DFT results

Ca3Pd (Pnma), (021) surface plane / r2SCAN meta-GGA / work function: 2.78 eV